Computed values

Compound	Space group	System	Theory	Remark	Result
TiO₂:Sc,Li (rutile, 2 Sc_Ti + 2 Li_i in 8 f.u.)	-	most stable configuration found, cell and ions fully relaxed, C2 symmetry, ideal rutile axes (a ≤ b)	LDA	not checked against measurements	unit-cell dimension a 4.658 angstrom; b lattice parameter 4.758 angstrom; length of lattice vector c 2.958 angstrom; Vf.u. 32.74 Å3; maximum absolute deviation of the lattice angles α, β, γ from 90° 2.5 °
bare Mo(110)	-	surface Mo atom (bonded to 10 Mo, and to O of the adsorbate; level with the adsorbate-free surface's top heavy atom; one of 2 alike) beside intact adsorbed AlMe2(OiPr), coverage 0.89 per nm²	RPBE ΔSCF on r2SCAN+rVV10 geometries	its lab check passed, but had no case like this; at best metastable, as a reacted form is lower	binding energy Eb of the molybdenum 3d5/2 level with respect to the Fermi energy after calibration to one experimental line 227.80 eV; Mo 3d5/2 core-level shift with respect to the substrate line -0.09 eV
amorphous InGaZnO₄	-	In atom (neighbours O at 2.08, 2.12, 2.21 and 2.23 Å; nearest metal Zn at 2.84 Å; 1.8 Å from the defect) with the most spin in its sphere at an O vacancy (charge +1; the missing O was bonded to 3 In and 1 Zn; nearest metals In at 1.8 Å, Zn at 1.9 Å, In at 2.5 Å, In at 2.6 Å and Ga at 3.5 Å)	HSE06 on r2SCAN geometries	a learned potential made the glass; this form is never the stable one in HSE06	s-like net spin within the atom's PAW radius 0.117 electrons; p-projected spin density integrated over the atomic PAW sphere 0.097 electrons; d-orbital spin population in the atom's PAW sphere 0.010 electrons
cyclo[CH(SiI₃)CHCHCHCH]* on Si-terminated hexagonal MoSi₂(101̄1)	-	-	detailed balance with unit sticking on rev-vdW-DF2	this method missed its lab check on binding energies	lg(k_des/s⁻¹) at T = 200 °C 3.1; lg(k_des/s⁻¹) at T = 300 °C 6.0; lg(k_des/s⁻¹) at T = 400 °C 8.0
β-gallia	C2/m	substitutional C on the O site (CO), 4-fold Ga-coordinated O site, mean distance 2.01 Å, total magnetic moment 1 μB for q = -1 and 0 μB for q = -2, metastable configuration for q = -1	DD-r2SCAN	the host also self-traps holes; such values missed their lab check	vertical emission energy for radiative hole capture at charge state -2 2.99 eV; vertical photoionisation energy for hole release from charge state -1 5.36 eV
self-trapped holes (a peroxide at charge +2) in amorphous In-Ga-Zn oxide (In:Ga:Zn = 10:1:1)	-	Fermi level at the conduction band minimum, against the perfect film	HISS	a learned potential made the glass; not checked against measurements, and a related check on crystals missed	standard deviation over sites at the top of the valence band of the formation energy (charge +2) 0.27 eV
a-SiO₂ with an OH site density of 4.1 sites/nm²	-	reaction O-H* + Hf(MeCp)2Me(OMe) → O-Hf(MeCp)2Me* + MeOH (Hf(MeCp)2Me(OMe) = methoxo(methyl)bis(methylcyclopentadienyl)hafnium) at a full inhibitor layer of acetic acid (bound by AcOH + OH* → C2H3O2* + H2O; 3.4 per nm²), 1.45 nm² periodic slab model	HSE06-D3(BJ)//r2SCAN+rVV10	not checked against measurements; a spectator ligand has slipped on or left its metal; from a constrained structure, not a true saddle; one patch of a glass that a learned potential made; the slab has a lower form	ΔE‡ relative to the separated reactants 1.22 eV; energy barrier with respect to the adsorbed state 2.14 eV; ΔE‡ shift of the TS level by the inhibitor (inhibited − uninhibited, best site on each) 2.17 eV
gas-phase ligand exchange Rh(C2H4)2Cp + AlCl3 → Rh(C2H4)2Cl + AlCpCl2	-	-	ωB97X-D3(BJ)	-	entropy of the singlet transition state for step 1 of 2 relative to the separated reactants at 298 K and 1 bar -194.8 J/(mol K); zero-point part of the activation enthalpy with respect to the separated reactants in step 1 of the 2-step singlet mechanism 1.3 kJ mol⁻¹
clean Cu(111) surface	-	Si atom (bonded to 3 C and Cl) of intact adsorbed SiMe3Cl, surface concentration Γ = 1.14 nm⁻²	r2SCAN on r2SCAN+rVV10 geometries	the hole is probably overscreened in this small cell	net Bader charge of the core-ionized silicon atom, core-hole charge included 1.81 e; adsorbate's uptake of Bader electrons in response to core ionisation (overstates the charge transfer) 0.45
a-InZnO (In:Zn = 2:1)	-	In atom (neighbours O at 2.02, 2.06, 2.07 and 2.09 Å; nearest metal Zn at 3.16 Å; 2.63 Å from the defect) at an O vacancy (charge +1; the missing O was bonded to 2 In and 2 Zn; nearest metals In at 1.8 Å, Zn at 2.3 Å, Zn at 2.6 Å, In at 2.6 Å and Zn at 3.3 Å)	LAK on r2SCAN geometries	a learned potential made the glass; it may ionize in a larger cell; this form is never the stable one in HSE06	s-like net spin within the atom's PAW radius -0.001 electrons; p-projected spin density integrated over the atomic PAW sphere -0.003 electrons; d-orbital spin population in the atom's PAW sphere 0.000 electrons
bare W(110)	-	ordered monolayer of the thiol C7H8S (R-SH → RS* + ½ H2, R = benzyl)	rev-vdW-DF2	this kind of calculation missed its lab check	SAM packing density with the lowest energy per adsorbate (3.54 vs 4.04 vs 4.72) 3.54 molecules/nm²
one Pt atom on free-standing pristine monolayer h-BN, at 2% biaxial tension	-	at the energy maximum along the penetration reaction coordinate	r2SCAN+rVV10	-	absolute out-of-plane displacement from the sheet mid-plane 0.31 angstrom; net atomic charge of Pt from Bader analysis -0.27 e; Hirshfeld magnetic moment of Pt 0.00 μB; total spin moment M_tot 0 μB; shortest Pt–B interatomic distance 1.92 angstrom; shortest Pt–N interatomic distance 1.97 angstrom
Si₄₀O₄₀N₁₈C₁₀H₁₄ model of amorphous SiOCN with 11 at.% hydrogen	-	reaction Si-C + H2 → Si-H + H-C of one molecule with one Si-C bond, at one 1.83 Å bond picked as typical, with the attacked Si bonded to 1 O, 1 N and 2 C, and the leaving C to 4 Si at angles of 105°, 107° and 117° to the bond	r2SCAN+rVV10	the glass is a bond-switching model; other bonds change too	ZPE correction to the TS energy (relative to the gas-phase molecule and the empty glass) 0.16 eV
a-Ta₂O₅ with an OH site density of 4.7 sites/nm²	-	bis(dimethylamino)dimethylsilane adsorbed, 1.27 nm² periodic slab model	transition-state theory on optB88-vdW//r2SCAN+rVV10	not checked against measurements; one patch of a glass that a learned potential made; the slab has a lower form	Arrhenius activation energy of molecular desorption at 250 °C 1.45 eV; log10(k_des/s⁻¹) for molecular desorption at 150 °C 3.1; log10(k_des/s⁻¹) for molecular desorption at 250 °C 6.4; log10(k_des/s⁻¹) for molecular desorption at 350 °C 8.6; log10(k_des/s⁻¹) for molecular desorption at 450 °C 10.2
free-standing (010) slab of nonpolar orthorhombic (Pbcn) Hf₀.₅Zr₀.₅O₂ with 5 cation layers	-	pristine surface, alternating planes of hafnium and zirconium, indexed using lattice parameters 4.9, 5.7 and 5.2 Å	PBEsol on r2SCAN+rVV10 geometries	not checked against measurements	E_surf (mean of both faces) 1.3 J/m2; E − E(bulk monoclinic P21/c) 564.2 meV per cation; E_rel of the parent crystal (reference: bulk monoclinic P21/c) 146.2 meV per cation; unsigned vacuum potential jump ΔV_vac between opposite faces 0.21 eV
NH₂/NH-terminated a-Si₃N₄ (4.3 NH₂ nm⁻², 4.3 NH nm⁻²)	-	intact adsorbed RuO4, surface concentration Γ = 0.86 nm⁻²	r2SCAN on r2SCAN+rVV10 geometries	one small patch, and a learned potential made the glass; the surface is metastable, as it has a lower form; a bond of the surface opens	change in the vacuum energy level from the adsorbate-free to the adsorbate-covered surface 1.33 eV